Within DFT-r2SCAN, the 3C-SiC (100)–LaZn₄ interface is found to have a specific interface energy γi of 1.17 J/m².

Within DFT-r2SCAN, Zr2Ni on β-Ga2O3(100) is found to have a specific interface energy γi of -3.05 J/m².

the Ge (111)–Zr₃Ga₂ interface was studied in DFT-r2SCAN, where its specific interface energy γi equals -0.27 J/m².

HfW2 on 4H-SiC(000-1) was studied in DFT-r2SCAN, where its specific interface energy γi equals 0.62 J/m².